When interstitial H (charge 0; as H on metal; nearest metals Zn at 1.7 Å, Ga at 2.2 Å, Ga at 2.7 Å, In at 2.9 Å and Zn at 3.2 Å) in amorphous InGaZnO₄ generated with a cooling rate of 3 K/ps is calculated with LAK on r²SCAN geometries (remark: not checked against measurements; a learned potential made the glass; this form is never the stable one in HSE06), the standard deviation of the whole ESR pattern from In, Ga and H hyperfine splittings is 15.8 mT, the standard deviation of the whole ESR pattern from In, Ga and H hyperfine splittings (without the nucleus that adds most) is 6.5 mT and the participation ratio of the spin (as a share of a cell of about 170 atoms) is 0.035.